Calculated properties

1,2,4-triazole adsorbed on hydroxylated monoclinic HfO2(-111), with 2.3 terminal OH and 2.3 bridging OH per nm², not dissociated, surface concentration 0.76E14 cm-2 | r2SCAN+rVV10 | shortest bond from adsorbate N to surface Hf: 2.34 angstrom | shortest N-H···O hydrogen bond length, from adsorbate H to acceptor O: 1.83 angstrom | largest change in nitrogen-hydrogen bond length on adsorption: 0.026 angstrom | largest change in carbon-nitrogen bond length on adsorption: -0.016 angstrom | largest change in carbon-hydrogen bond length on adsorption: 0.000 angstrom
adsorbed NH₃ on Hf/N-terminated HfN(100) | rev-vdW-DF2 (remark: the program warned about an electronic state) | shortest N–Hf bond length between adsorbate and surface: 2.39 angstrom | nitrogen–hydrogen bond length in the adsorbate: 1.03 angstrom